Calculated properties

Q: What does PET-MAD-S 1.6 (machine-learned potential) give for Ag2 Cd1 Li1 in #123 (remark: without LO-TO splitting)?
A: The maximum zone-center phonon frequency (no LO-TO splitting) is 338 cm^-1.

Q: What does GGA-PBEsol give for rhombohedral LaAlO3?
A: The heat of formation is -3.42 eV/atom.
In experiments on it, the formation enthalpy is -1801.6 kJ/mol (perovskite, 298 K).

Q: What does PBE+D3(BJ) give for a neutral Te vacancy (site 4 of 6) in ScSb3Te6 in Cm (30-atom cell)?
A: The avg. 1NN radial relaxation around the defect (+ outward, − inward) is -0.211 angstrom and the maximum host-atom displacement is 0.222 angstrom.

Q: What does GGA-PBEsol give for aluminum on the nickel site (Al_Ni) (next to 8 Ni and 4 Si) in ordered Ni3Ge0.5Si0.5 in #123 (doped with 4.17% aluminum)?
A: The length of lattice vector a is 3.523 angstrom, the unit-cell edge length c is 6.940 angstrom, the mean dopant-site bond length (CN = 12) is 2.482 angstrom and the relative change in mean atomic volume is 1.073 %.

Q: What does PBE+D3(BJ) give for a two-dimensional crystal of CdI2-type HfSe2 (5 layers thick)?
A: The average nearest-neighbor distance is 2.668 angstrom, the thickness between the outermost atoms is 27.48 angstrom and the average spacing between neighboring layers is 6.077 angstrom.

Q: What does r²SCAN give for boron on the silicon site (B_Si) (site 6 of 7) in Ge6 Si7 Sn1 in #8 (site fraction 1/21) (remark: doubtful: it includes the strain energy of another functional's geometry)?
A: The energy of substitution is 0.93 eV.

Task: estimate the PET-OMat-S (machine-learned potential) result for TaW2Si6 in Fmmm.
Answer: Voigt–Reuss–Hill shear modulus 147.8 GPa and VRH Young's modulus 356.1 GPa

Task: estimate the GGA-PBEsol result for C2 Cr1 Mo1(10-10) surface in #164 (t_film = 9.7 Å) (remark: doubtful).
Answer: theoretical energy band gap 0.00 eV

Task: estimate the r²SCAN result for C3 Nb1 Ta1 Ti1 in #156.
Answer: D(E) averaged from about 0.4 eV below to about 0.4 eV above EF 0.314 states/eV per atom

Q: What does r²SCAN give for a two-dimensional crystal of ordered W0.5Mo0.5O3 in #6 (layer count 1) (remark: doubtful)?
A: The CBM depth below vacuum is 7.11 eV.

Task: estimate the LDA result for ordered Cd0.5Zn0.5S(11-20) surface in #156 (t_film = 4.0 Å).
Answer: ionisation energy 6.51 eV

Task: estimate the GGA-PBE result for a (110)-cut slab of Ga1 Sb1 (thickness ~11 Å, As replacing the outermost Sb atoms).
Answer: CBM depth below vacuum 4.26 eV

Q: What does r²SCAN give for a (001)-cut slab of Al3 Ru2 (thickness ≈ 7 Å)?
A: The work function Φ is 3.30 eV.

Task: estimate the LDA result for a two-dimensional crystal of S1 Se5 Sn3 in #157 (2 layers thick) (remark: doubtful).
Answer: CBM depth below vacuum 5.63 eV

Q: What does vdW-DF-C09 give for neutral interstitial cobalt (Co_i) in Co1 Hf1 Si1 in #44 ((110) biaxial strain ε = -0.75% (indexed on the ordered crystal's axes), 24 atoms per cell)?
A: The net spin magnetisation per cell is 0.003 μ_B and the largest local spin magnetic moment μ_spin is 0.002 μ_B.

Q: What does GGA-PBE give for carbon on the boron site (C_B) (site 3 of 3) in B4 Nb1 W3 in #38 (site fraction 1/12)?
A: The D(E) averaged from about 0.4 eV below to about 0.4 eV above EF is 0.384 states/eV per atom.

Q: What does PET-OMat-S (machine-learned potential) give for B5 Hf2 Nb4 in #5?
A: The cell volume per atom is 13.9 Å3/atom.

Task: estimate the GGA-PBEsol result for gallium on the silicon site (Ga_Si) in Al1 Si1 Sr1 in #187 (site fraction 1/8).
Answer: D(E) averaged from about 0.4 eV below to about 0.4 eV above EF 0.389 states/eV per atom

Task: estimate the LDA result for the (001) surface of orthorhombic PtSi in Pnma (8.9 Å film).
Answer: work function Φ 4.88 eV
Experiment gives PtSi (Pnma) a work function of 5.4 eV (approximate mid-value of reported values).

Task: estimate the GGA-PBE result for chalcopyrite CuAlS2(110) surface (t_film = 7.5 Å).
Answer: ionisation energy 5.53 eV

Task: estimate the PBE0 result for mercury on the aluminum site (Hg_Al) (site 1 of 2) in Al2 Ga3 In3 N8 in #8 (site fraction 1/4).
Answer: theoretical widest band gap in the vicinity of the Fermi level 0.890 eV, theoretical HOMO-LUMO energy gap ΔEHL 0.000 eV, net spin magnetisation per cell 1 μ_B and largest local spin magnetic moment μ_spin 0.241 μ_B

Task: estimate the GGA-PBEsol result for a (110)-cut slab of Hg1 Sr1 (thickness ~8 Å, Ba replacing the outermost Sr atoms).
Answer: D(E) averaged from about 0.2 eV below to about 0.2 eV above EF 1.052 states/eV per atom

Q: What does HSE06@PBE give for hexagonal CdS?
A: The theoretical widest band gap in the vicinity of the Fermi level is 2.219 eV and the theoretical HOMO-LUMO energy gap ΔEHL is 2.219 eV.
Experimentally, it has a band gap of 2.4 eV (bulk).

Task: estimate the GGA-PBE result for zinc on the copper site (Zn_Cu) in Ag1 Cu1 S1 in #63 (doped with 12.5% zinc).
Answer: length of lattice vector a 3.936 angstrom, b 6.912 angstrom, unit-cell edge length c 8.715 angstrom, mean dopant-site bond length (CN = 3) 2.321 angstrom and relative change in mean atomic volume 3.010 %